First-principles data

A Cu atom occupying an Al lattice site in AlB2 (P6/mmm, No. 191) (site fraction 1/18) was studied in MS0, where its density of states within about 0.4 eV of the Fermi level equals 0.117 states/eV per atom. Within r²SCAN, I substituting for Se in In2GaTe2Se (C2) (1 in 5) is found to have a density of states within about 0.4 eV of the Fermi level of 0.358 states/eV per atom. Within optPBE-vdW, MgRhPtAl (F-43m, No. 216) is found to have a density of states within about 0.4 eV of the Fermi level of 0.417 states/eV per atom. Si substituting for Bi in Ni2In2Bi (P3m1) (1 in 6) was studied in r²SCAN+SOC, where its density of states within about 0.4 eV of the Fermi level equals 0.442 states/eV per atom. An Al atom occupying a Si lattice site in NiSi (Pmmn, No. 59) (dopant: Al, 25%) was studied in SCAN, where its density of states within about 0.4 eV of the Fermi level equals 0.205 states/eV per atom. Within r²SCAN, Zn substituting for In in InSnSb (P3m1) (1 in 9) is found to have a density of states within about 0.4 eV of the Fermi level of 0.420 states/eV per atom. Within rVV10, Sr7Ca3 (C2/m) is found to have a density of states within about 0.4 eV of the Fermi level of 1.354 states/eV per atom. SrCa3Au4 (P4/mmm) was studied in HSEsol, where its density of states within about 0.4 eV of the Fermi level equals 0.546 states/eV per atom.